| Crystal | Space group | Case | Functional | Mean lateral strain ε<sub>lat</sub> [%] |
|---|---|---|---|---|
| rubidium magnesium antimonide RbMg<sub>4</sub>Sb<sub>3</sub> | P4/mmm | +1% uniaxial strain along [001] | HSE06 | -0.114 |
| La-Co-In-Ga compound La<sub>2</sub>Co<sub>4</sub>InGa<sub>3</sub> | P-4m2 | -0.5% uniaxial strain along [001] | r²SCAN | 0.187 |
| V-Ni compound VNi | P4/mmm | -1% uniaxial strain along [001] | r²SCAN | 0.317 |
| Au-Cu-Sn compound AuCu<sub>3</sub>Sn<sub>4</sub> | P-3m1 | +0.5% uniaxial strain along [11-20] | r²SCAN | -0.199 |
| TlSe-type In<sub>0.5</sub>Ga<sub>0.5</sub>Se | - | +0.8% uniaxial strain along [110] | r²SCAN | -0.198 |
| SnSb3 | R-3m | -1% uniaxial strain along [11-20] | r²SCAN | 0.399 |
| Nb5Ir4Pd | P4/mmm | +1% uniaxial strain along [001] | r²SCAN | -0.304 |
| V-Pd compound V<sub>2</sub>Pd<sub>3</sub> | I4/mmm | +1.5% uniaxial strain along [110] | r²SCAN | -0.586 |
| nickel aluminum telluride Ni<sub>6</sub>AlTe<sub>2</sub> | I4mm | +1.5% uniaxial strain along [001] | r²SCAN | -0.616 |
| cesium thallium chloride Cs<sub>2</sub>TlCl<sub>5</sub> | I4mm | -1.5% uniaxial strain along [110] | HSE06 | 0.722 |
| molybdenum monoboride | I4<sub>1</sub>/amd | -1.5% uniaxial strain along [001] | r²SCAN | 0.388 |
| BiK<sub>4</sub>Na<sub>2</sub>Sb | P-6m2 | -1.2% uniaxial strain along [1-100] | HSE06 | 0.253 |